Calculated properties

Zn4Se3Te (No. 25), sulfur-for-tellurium substitution, 1 of 4 replaced / HSE06+D3(BJ) (remark: doubtful: it includes the strain energy of another functional's geometry) / ΔE_sub -0.79 eV
bismuth tungstate (Bi2WO6) (No. 41), molybdenum-for-tungsten substitution, 1 of 4 replaced / PBEsol (remark: doubtful: two programs disagree under PBEsol) / ΔE_sub 0.85 eV
purple plague (AuAl2), copper-for-aluminum substitution, 1 of 32 replaced / PET-MAD-S 1.6 (machine-learned potential) / ΔE_sub 1.09 eV
SrZrGeO5 (No. 15), bismuth-for-zirconium substitution, 1 of 4 replaced / r2SCAN+rVV10 / ΔE_sub 8.56 eV
In3Al5PAs7 (Cm), Si substituting for Al (site 2 of 5), 1 in 15 / HSE06 (remark: doubtful: it includes the strain energy of another functional's geometry) / ΔE_sub 2.27 eV
Sr3PtSn3 (No. 2), germanium-for-tin substitution (next to 1 Pt and 1 Sn), 1 of 12 replaced / HSE06 / ΔE_sub 0.22 eV
Cd4ZnSe2Te3 (C2), Sb substituting for Te (site 3 of 3), 1 in 9 / HSE06 (remark: doubtful: it includes the strain energy of another functional's geometry) / ΔE_sub 1.93 eV
La2Au (Pnma), Cu substituting for Au, 1 in 8 / MACE-MPA-0 (machine-learned potential) / ΔE_sub 1.36 eV
Sn3GeSi2N8 (No. 160), arsenic-for-nitrogen substitution (next to 2 Si and 2 Sn), 1 of 16 replaced / LDA (remark: doubtful: it includes the strain energy of another functional's geometry) / ΔE_sub 3.83 eV
In7AlAs8 (No. 119), cadmium-for-indium substitution (site 2 of 2), 1 of 14 replaced / HSE06 (remark: doubtful: it includes the strain energy of another functional's geometry) / ΔE_sub 1.20 eV
kyanite (Al2SiO5), lithium-for-silicon substitution (site 2 of 2), 1 of 8 replaced / MACE-MPA-0 (machine-learned potential) / ΔE_sub 9.15 eV
Ti12AgIn3 (No. 123), lead-for-indium substitution (site 2 of 2), 1 of 6 replaced / vdW-DF-C09 (remark: doubtful: it includes the strain energy of another functional's geometry) / ΔE_sub 0.33 eV
Sr2Pd4ZnSi3 (No. 115), bismuth-for-silicon substitution (4-fold site), 1 of 12 replaced / r²SCAN / ΔE_sub 0.26 eV
RuCoGaGe (No. 216), tin-for-gallium substitution, 1 of 8 replaced / r2SCAN+rVV10 (remark: doubtful) / ΔE_sub 1.58 eV
gallium(I) tetrachloroaluminate (GaAlCl4) (No. 14), selenium-for-chlorine substitution (site 2 of 4), 1 of 16 replaced / HSE06 (remark: doubtful: it includes the strain energy of another functional's geometry) / ΔE_sub 2.29 eV
TiSnTaSe6 (P3m1), In substituting for Sn, 1 in 4 / HSE06+D3(BJ) / ΔE_sub 0.22 eV
barium uranate (BaUO4) (No. 57), strontium-for-barium substitution, 1 of 4 replaced / HSE06 / ΔE_sub 0.14 eV
Sr2Pt6BSb (No. 166), aluminum-for-boron substitution, 1 of 4 replaced / PBEsol / ΔE_sub 1.22 eV
lanthanum platinum borocarbide (LaPt2B2C) (No. 139), phosphorus-for-carbon substitution, 1 of 5 replaced / SOGGA (remark: doubtful: it includes the strain energy of another functional's geometry) / ΔE_sub 0.66 eV
L12 PtNi3 (No. 221), silicon-for-platinum substitution, 1 of 8 replaced / PET-OMat-S (machine-learned potential) / ΔE_sub -1.02 eV
CuAu-ordered CuInS2 (P-4m2), Ir substituting for In, 1 in 8 / optB88-vdW (remark: doubtful: it includes the strain energy of another functional's geometry) / ΔE_sub 2.73 eV
LaYAgAl (No. 99), lead-for-aluminum substitution, 1 of 8 replaced / LDA (remark: doubtful: it includes the strain energy of another functional's geometry) / ΔE_sub -0.45 eV
MgY3O (No. 12), boron-for-oxygen substitution, 1 of 7 replaced / MACE-MPA-0 (machine-learned potential) / ΔE_sub 5.67 eV
Sc4AsSbBi2 (P2/m), Te substituting for Sb, 1 in 4 / BEEF-vdW (remark: doubtful: it includes the strain energy of another functional's geometry) / ΔE_sub -0.57 eV